Relaxed structures from a DFT study of N on O's site next to Si on Zn's site in ZnO (P63mc)

They can include metastable forms and reference structures, such as a clean host or a free molecule. Learned potentials proposed many of the starting structures, and made any amorphous part.

A periodic cell (NO69SiZn69, charge +1), relaxed in HSE06:
140
Lattice="0 11.2562 -5.221 8.1234 -8.4421 -5.221 -8.1234 -8.4421 -5.221" pbc="T T T"
O -0.032 -3.734 -13.976
O -0.002 -9.387 -13.678
Zn -1.662 -4.704 -13.07
Zn 1.668 -4.714 -13.099
Zn 3.267 -1.869 -13.053
Zn -0.007 -1.838 -13.071
Zn 0.003 -7.519 -13.05
Zn -3.27 -1.862 -13.037
O -1.609 -10.362 -11.069
O 1.599 -10.369 -11.064
O -3.239 -7.509 -11.075
O -0.006 -7.513 -11.067
O 3.239 -7.512 -11.061
O -1.61 -4.678 -11.113
O 1.602 -4.675 -11.127
O -3.256 -1.867 -11.064
O -0.006 -1.891 -11.115
O 3.253 -1.857 -11.071
O -1.634 0.939 -11.067
O 1.625 0.94 -11.074
O -4.906 0.965 -11.059
O 4.904 0.985 -11.067
O -0.03 -13.421 -10.961
Zn 1.617 -6.556 -10.461
Zn 3.239 -3.743 -10.469
Zn 1.617 -0.939 -10.453
Zn 4.88 -0.919 -10.451
Zn -6.526 1.957 -10.459
Si 0.029 -15.025 -10.444
Zn -1.668 -12.205 -10.431
Zn 1.672 -12.22 -10.438
Zn -0.004 -9.384 -10.438
Zn -1.626 -6.56 -10.447
Zn -3.246 -3.746 -10.447
Zn 0 -3.749 -10.432
Zn -4.884 -0.914 -10.438
Zn -1.626 -0.937 -10.444
Zn 6.542 1.848 -10.437
Zn -3.265 1.885 -10.441
Zn -0.007 1.88 -10.445
Zn 3.247 1.877 -10.446
O -1.631 -12.201 -8.467
O 1.618 -12.208 -8.472
O -3.249 -9.382 -8.464
O -0.004 -9.384 -8.457
O 3.243 -9.387 -8.465
O -4.89 -6.579 -8.457
O -1.631 -6.563 -8.465
O 1.624 -6.562 -8.472
O -3.244 -3.755 -8.466
O 3.242 -3.751 -8.48
O -0.001 -3.75 -8.463
O -1.621 -0.943 -8.463
O 1.618 -0.943 -8.474
O 4.879 -0.935 -8.464
O -3.255 1.876 -8.453
O -0.002 1.878 -8.459
O 3.256 1.88 -8.465
O 6.508 1.888 -8.472
O -1.624 4.692 -8.458
O 1.633 4.69 -8.465
O 4.876 4.7 -8.466
O 4.887 -6.577 -8.433
O -6.51 -3.771 -8.425
O 6.511 -3.767 -8.431
O -4.877 -0.945 -8.449
O -6.509 1.866 -8.448
O -4.868 4.704 -8.448
Zn 4.855 -4.685 -7.856
Zn 1.626 0.935 -7.851
Zn -4.883 -10.303 -7.826
Zn -1.633 -10.308 -7.828
Zn 1.62 -10.317 -7.836
Zn 4.874 -10.31 -7.839
Zn -3.259 -7.503 -7.831
Zn -0.005 -7.5 -7.84
Zn 3.239 -7.51 -7.849
Zn -4.857 -4.708 -7.839
Zn -1.624 -4.692 -7.827
Zn 1.623 -4.689 -7.835
Zn -6.5 -1.881 -7.837
Zn -3.245 -1.88 -7.832
Zn 0 -1.874 -7.82
Zn 3.245 -1.873 -7.846
Zn 6.497 -1.877 -7.841
Zn -4.875 0.932 -7.834
Zn -1.628 0.935 -7.838
Zn 4.871 0.936 -7.835
Zn 3.24 3.747 -7.825
Zn -3.243 3.753 -7.832
Zn 0.002 3.757 -7.838
Zn -1.619 6.566 -7.83
Zn 1.626 6.564 -7.829
O 0 -7.501 -5.853
O 3.29 -7.499 -5.855
O -4.858 -4.687 -5.853
O 1.631 -4.696 -5.853
O 4.868 -4.689 -5.863
O 3.255 -1.873 -5.859
O 1.633 0.935 -5.87
O 0.002 9.366 -5.852
O -3.285 -7.493 -5.842
N -6.707 -7.383 -5.763
O -1.618 -4.694 -5.847
O -3.249 -1.875 -5.841
O 0.003 -1.876 -5.835
O -1.631 0.932 -5.847
O -3.255 3.747 -5.835
O 3.257 3.746 -5.842
O 0.003 3.76 -5.846
O -1.628 6.564 -5.84
O 1.633 6.556 -5.84
O 6.733 -7.334 -5.74
Zn 0.009 1.87 -5.267
Zn -4.953 -6.585 -5.239
Zn -1.643 -6.572 -5.225
Zn 1.628 -6.571 -5.23
Zn 4.855 -6.528 -5.21
Zn -3.235 -3.755 -5.221
Zn 0.005 -3.758 -5.22
Zn 3.234 -3.738 -5.223
Zn -4.887 -0.953 -5.233
Zn -1.623 -0.941 -5.215
Zn 1.631 -0.928 -5.216
Zn 4.881 -0.944 -5.228
Zn -3.255 1.867 -5.223
Zn 3.248 1.862 -5.216
Zn -1.627 4.688 -5.221
Zn 1.633 4.684 -5.214
Zn 0.008 7.494 -5.226
O -0.003 1.877 -3.281
O 0.004 -3.752 -3.234
O -3.242 -3.74 -3.232
O 3.246 -3.742 -3.238
O -1.618 -0.916 -3.205
O 1.626 -0.915 -3.234
Zn -1.596 0.956 -2.666
Zn 0.001 3.717 -2.666
Zn 0.02 -1.877 -2.617
Zn 1.605 0.951 -2.532

A periodic cell (NO69SiZn69, charge +1), relaxed in DD-r2SCAN (23.1% exact exchange):
140
Lattice="0 11.1744 -5.1763 8.0644 -8.3808 -5.1763 -8.0644 -8.3808 -5.1763" pbc="T T T"
O -0.034 -3.705 -13.85
O -0.002 -9.319 -13.56
Zn -1.646 -4.666 -12.954
Zn 1.649 -4.675 -12.988
Zn -0.008 -1.829 -12.956
Zn 0.002 -7.463 -12.941
Zn 3.243 -1.854 -12.943
Zn -3.245 -1.849 -12.927
O -1.596 -10.285 -10.974
O 1.586 -10.293 -10.969
O -3.214 -7.454 -10.98
O -0.007 -7.455 -10.973
O 3.215 -7.457 -10.964
O -1.597 -4.642 -11.013
O 1.589 -4.639 -11.031
O -3.231 -1.854 -10.968
O -0.006 -1.878 -11.015
O 3.229 -1.842 -10.975
O -1.621 0.931 -10.971
O 1.612 0.931 -10.979
O -4.867 0.957 -10.962
O 4.867 0.98 -10.971
O -0.031 -13.319 -10.868
Si 0.029 -14.916 -10.354
Zn 1.653 -12.133 -10.354
Zn -0.003 -9.312 -10.35
Zn -1.614 -6.51 -10.356
Zn 1.605 -6.505 -10.373
Zn -3.221 -3.718 -10.356
Zn 3.214 -3.715 -10.381
Zn -1.614 -0.93 -10.352
Zn 1.604 -0.933 -10.362
Zn 4.845 -0.909 -10.364
Zn 6.493 1.842 -10.354
Zn -6.474 1.938 -10.37
Zn -3.238 1.87 -10.351
Zn -0.007 1.866 -10.355
Zn 3.221 1.863 -10.357
Zn -1.651 -12.115 -10.346
Zn 0 -3.721 -10.336
Zn -4.846 -0.908 -10.348
O -1.618 -12.114 -8.395
O 1.604 -12.123 -8.401
O -3.224 -9.314 -8.391
O -0.004 -9.316 -8.384
O 3.218 -9.32 -8.391
O -4.852 -6.531 -8.383
O -1.618 -6.515 -8.39
O 1.611 -6.513 -8.4
O 4.851 -6.53 -8.357
O -3.219 -3.727 -8.39
O 0 -3.722 -8.384
O 3.217 -3.722 -8.408
O 6.464 -3.74 -8.355
O -4.84 -0.938 -8.374
O -1.608 -0.935 -8.386
O 1.606 -0.935 -8.398
O 4.843 -0.926 -8.391
O -6.461 1.854 -8.374
O -3.23 1.863 -8.378
O -0.002 1.865 -8.384
O 3.233 1.867 -8.392
O 6.462 1.879 -8.401
O -4.833 4.67 -8.373
O -1.612 4.657 -8.382
O 1.622 4.655 -8.391
O 4.842 4.666 -8.393
O -6.461 -3.744 -8.348
Zn -4.845 -10.229 -7.76
Zn -1.62 -10.236 -7.762
Zn 1.607 -10.246 -7.771
Zn 4.838 -10.235 -7.773
Zn -3.233 -7.45 -7.765
Zn 3.213 -7.456 -7.784
Zn -0.004 -7.446 -7.773
Zn -4.82 -4.673 -7.771
Zn -1.611 -4.658 -7.757
Zn 1.612 -4.655 -7.766
Zn 4.819 -4.65 -7.789
Zn -6.452 -1.866 -7.771
Zn -3.22 -1.865 -7.762
Zn 3.222 -1.858 -7.78
Zn 6.449 -1.862 -7.776
Zn -4.84 0.927 -7.766
Zn -1.616 0.929 -7.768
Zn 1.615 0.929 -7.784
Zn 4.839 0.933 -7.771
Zn -3.219 3.726 -7.763
Zn 0.003 3.73 -7.769
Zn 3.219 3.721 -7.757
Zn -1.607 6.517 -7.762
Zn 1.616 6.515 -7.76
Zn 0.001 -1.859 -7.748
O -3.258 -7.44 -5.791
O 0.001 -7.447 -5.801
O 3.265 -7.446 -5.805
O -4.823 -4.653 -5.799
O -1.605 -4.66 -5.792
O 1.621 -4.662 -5.799
O 4.835 -4.656 -5.812
O -3.225 -1.861 -5.787
O 0.003 -1.863 -5.779
O 3.233 -1.86 -5.808
O -1.619 0.925 -5.792
O 1.622 0.928 -5.818
O -3.231 3.719 -5.781
O 0.004 3.733 -5.792
O 3.235 3.72 -5.789
O -1.617 6.516 -5.787
O 1.622 6.508 -5.786
O 0.003 9.299 -5.8
N -6.657 -7.329 -5.712
O 6.68 -7.28 -5.691
Zn -4.91 -6.538 -5.193
Zn -1.629 -6.526 -5.179
Zn 1.618 -6.525 -5.185
Zn 4.821 -6.484 -5.169
Zn -3.211 -3.728 -5.175
Zn 0.007 -3.731 -5.173
Zn 3.214 -3.711 -5.178
Zn -4.853 -0.947 -5.19
Zn -1.611 -0.934 -5.166
Zn 1.622 -0.922 -5.172
Zn 4.847 -0.936 -5.185
Zn 3.227 1.849 -5.173
Zn -3.231 1.853 -5.176
Zn 0.01 1.856 -5.22
Zn 1.622 4.649 -5.166
Zn -1.615 4.653 -5.174
Zn 0.008 7.44 -5.183
O -3.217 -3.713 -3.201
O 0.006 -3.726 -3.202
O 3.224 -3.715 -3.209
O -1.605 -0.91 -3.172
O 1.616 -0.909 -3.206
O -0.002 1.864 -3.249
Zn 0.022 -1.865 -2.596
Zn -1.585 0.949 -2.637
Zn 0.002 3.692 -2.637
Zn 1.597 0.943 -2.515
